{"compound": "bixbyite yttrium oxide", "system": "Ca-for-Y substitution next to a N-for-O substitution, charge +2, spin 1, on the Y site with 6 O at a mean 2.28 Å, about C1 symmetry, nucleus: Y with 5 O at 2.16 to 2.31 Å and 1 N at 2.70 Å, 2.7 Å from the atom with the most spin", "method": "PBEsol on HSE06 geometries", "remark": "the isotropic part lacks core polarization", "isotropic ⁸⁹Y hyperfine coupling a [MHz]": -2.91, "axial ⁸⁹Y hyperfine coupling b (A∥ = a + 2b) [MHz]": -1.12}